SevenNet-l3i5 (machine-learned potential) predicts that PtNiGe [P63/mmc] has a formation energy of -0.33 eV atom⁻¹. SevenNet-l3i5 (machine-learned potential) gives O6RuSnSr2 [P4/mmm] a formation energy of -1.93 eV atom⁻¹. GGA-PBEsol predicts that VW [R-3m] has a formation energy of -0.06 eV atom⁻¹. GGA-PBEsol predicts that SrZnSn2O6 [R3] has a formation energy of -1.91 eV atom⁻¹. revPBE gives AlMg2Mn3Te8 [R-3m] (remark: doubtful: it includes the strain energy of another functional's geometry) a formation energy of -0.37 eV atom⁻¹. Experiment gives SiC (P63mc) a formation enthalpy of -66.6 kJ/mol (4H). r2SCAN+D4 gives 4H-carborundum (initially P63mc) a formation energy of -0.38 eV atom⁻¹. GGA-PBE gives HfO4V [Pmn21] (remark: doubtful: it includes the strain energy of another functional's geometry) a formation energy of -2.84 eV atom⁻¹. GGA-PBEsol gives AgLaO4Ti [I4mm] a formation energy of -2.63 eV atom⁻¹. GGA-PBE predicts that MoSe4Te4W3 [P3m1] (remark: doubtful: it includes the strain energy of another functional's geometry) has a formation energy of -0.27 eV atom⁻¹. GGA-PBEsol gives CdHgSeTe [P3m1] a formation energy of -0.33 eV atom⁻¹. GGA-PBEsol predicts that Co4Fe3Ni5 [P2/m] has a formation energy of -0.04 eV atom⁻¹. r²SCAN gives Si8Ti3Zr [Amm2] a formation energy of -0.56 eV atom⁻¹.